crystal	symmetry	functional	average Pt-site bond length (12 nearest neighbors) [Å]
monoclinic MoPt	P2<sub>1</sub>/m	DFT (r2SCAN)	2.787